DFT results

We ran PBE0-D3(BJ)/SMD//B3LYP-D4 with 12 explicit outer waters on [Ti(OH)4(H2O)2](aq) + HCO3⁻(aq) + H⁺(aq) ⇌ [Ti(HCO3)(OH)3(H2O)2](aq) + H2O (ligand, in any protonation state: carbonate) (remark: not checked against measurements, and ωB97M-V/SMD's mean absolute error on binding constants is 1.8 log units) and found that its decadic logarithm of K_eq at 25 °C is 9.8. We ran ωB97M-V//ωB97X-D3(BJ) on gaseous Mg(NMe2)⁺ (triplet, cation of: (dimethylamido)magnesium) (remark: a ground state's spin is unsure) and found that its E(singlet) − E(triplet) is 0.01 eV. We ran r2SCAN on a Zn atom (bonded to 4 O; 3.76 Å from the defect) at interstitial H (charge +1; as a hydroxyl; nearest metals Ga at 2.3 Å, Zn at 2.6 Å, Zn at 2.8 Å, Ga at 3.3 Å and In at 3.5 Å) in low-density amorphous structure of InGaZnO4 at 5.24 grams per cubic centimetre (remark: not checked against measurements; a learned potential made the glass; without the cell's charged background, about 0.2 eV higher per unit of positive charge; with the core hole its sign may differ) and found that its Zn 1s XPS binding energy shift (initial-state approximation) referenced to the mean of all Zn sites in the defect-free film is -0.27 eV and its initial-state Zn 1s core-level binding energy shift relative to the same atom in the defect-free structure is 0.18 eV. When a Zn atom (neighbours O at 1.97, 2.04, 2.06 and 2.25 Å; H at 1.66 Å; nearest metal Zn at 2.98 Å; 1.66 Å from the defect) at interstitial H (charge -1; as H on metal; nearest metals Zn at 1.7 Å, Ga at 1.7 Å, Zn at 2.8 Å, Zn at 2.9 Å and Ga at 3.1 Å) in amorphous 5:1:3 indium-gallium-zinc oxide is calculated with HSE06 on r2SCAN geometries (remark: such values missed their lab check; a learned potential made the glass; usually not the lowest form at this charge; includes a lasting rearrangement of the glass), the ⁶⁷Zn C_Q is -14.1 MHz and the EFG asymmetry parameter η is 0.71. When a pair made of substitutional Cl on the C site and H in an interstitial position in 4H-SiC (4H polytype, charge -1, spin 1/2, on the hexagonal site of C, about C1 symmetry, nucleus: Si with 3 C at 1.83 to 1.84 Å, 1 Cl at 2.47 Å and 2 Si at 2.64 Å, with the most spin) is calculated with PBEsol on HSE06 geometries, the N↑ − N↓ in the atom's Voronoi cell is 0.236 electrons. We ran HSE06 + Boltzmann transport with a constant relaxation time on monoclinic CuZr2 [#12] (r2SCAN structure, axes b < c < a) (remark: the same calculation in r2SCAN missed its lab check on Hall coefficients for a constant mean free path; the mean Hall coefficient's sign depends on the scattering that is assumed) and found that its orientationally averaged weak-field ordinary Hall coefficient at 295 K is -2.40 ×10⁻¹⁰ m³/C. When gaseous SiH2(thf) (name: dihydrido(tetrahydrofuran)silicon) is calculated with ωB97M-V without VV10//ωB97X-D3(BJ) (remark: not checked against measurements), the isotropic static electronic polarizability is 13.5 Å3. We ran scalar-relativistic LDA on an isolated neutral V–Cu atom pair (lowest electronic state found, relative to the separate atoms) (remark: not checked against measurements) and found that its pair interaction energy at an interatomic distance of 0.5 Å is 1125.7 eV, its pair interaction energy at an interatomic distance of 0.6 Å is 580.5 eV, its pair interaction energy at an interatomic distance of 0.7 Å is 322.7 eV, its pair interaction energy at an interatomic distance of 0.8 Å is 190.4 eV, its pair interaction energy at an interatomic distance of 0.9 Å is 115.5 eV and its pair interaction energy at an interatomic distance of 1 Å is 69.99 eV.